Computed values

Compound	Symmetry	Functional	Result
Zn11AuHf	C2/m	r²SCAN	per-atom electron population of the occupied Hf(5d) states 3.9; DOS-weighted average of E − E_F over occupied Hf 5d states -2.04 eV; per-atom electron population of the occupied Au(5d) states 9.7; DOS-weighted average of E − E_F over occupied Au 5d states -5.77 eV; per-atom electron population of the occupied Zn(3d) states 10; DOS-weighted average of E − E_F over occupied Zn 3d states -7.90 eV
Dy4N2Te3	P21/c	r²SCAN+rVV10	electron effective mass along a direction 12° from [10−1] 1.3 m_0; effective mass of electrons along the crystallographic b axis 1.5 m_0; electron effective mass along a direction 24° from [101] 3.1 m_0
La2YSe4	Cmcm	r²SCAN+rVV10	La-5d N(E_F) per eV per La atom 0.79; La-4f N(E_F) per eV per La atom 0.13; Y-4d N(E_F) per eV per Y atom 0.63; Se-4p N(E_F) per eV per Se atom 0.050
CrScNa2F8	Cmmm	r²SCAN+U	local magnetic moment on Cr 2.37 μB
Au2Ba6P	Pnnm	r²SCAN	electronic density of states at the Fermi level N(E_F) 0.82 per eV per atom
Pd4SrSi12	Im-3	r²SCAN	per-atom electron population of the occupied Pd(4d) states 9.2; DOS-weighted average of E − E_F over occupied Pd 4d states -4.16 eV; per-atom electron population of the occupied Si(3p) states 2.7; DOS-weighted average of E − E_F over occupied Si 3p states -3.26 eV
AgSr	Pnma	r²SCAN	incompressibility 30 GPa
CaAg6F8	R-3	r²SCAN	per-atom electron population of the occupied Ag(4d) states 9.9; barycentre of the filled part of the Ag 4d band referenced to the valence band edge E_v -1.24 eV; per-atom electron population of the occupied F(2p) states 5.7; barycentre of the filled part of the F 2p band referenced to the valence band edge E_v -3.32 eV
NiS2C2N2	C2/m	r²SCAN+rVV10 shifted to the HSE06 gap	absorption threshold for vertical transitions at α = 1 μm⁻¹ 3.20 eV; calculated absorption threshold measured from the band-gap energy 0.25 eV; absorption threshold for vertical transitions at α = 10 μm⁻¹ 3.53 eV; α_direct at λ = 589 nm 0.00 per μm; maximum theoretical PV efficiency for a 0.5-micrometer-thick absorber (direct absorption only) 2.5 %
Co3Fe4	R3m	r²SCAN	interband part of Im ε(ω) at a photon energy of 0.5 eV 28; interband part of Im ε(ω) at a photon energy of 0.75 eV 30; interband part of Im ε(ω) at a photon energy of 1 eV 28; interband part of Im ε(ω) at a photon energy of 1.25 eV 25; interband part of Im ε(ω) at a photon energy of 1.5 eV 19; interband part of Im ε(ω) at a photon energy of 2 eV 18
scheelite-type ErLiF4	-	r²SCAN	electron DOS mass m_de 0.59 m_0; effective density of states in the conduction band at room temperature 1.1e+19 cm^-3; energy offset of the second conduction band from the first 0.53 eV; effective mass (holes) 9.6 m_0; effective hole mass for density of states calculations 21 m_0; valence-band effective DOS at room temperature 2.5e+21 cm^-3
Ga12RhY4	Im-3m	r²SCAN	C11 165 GPa; C12 50.9 GPa; C44 59.1 GPa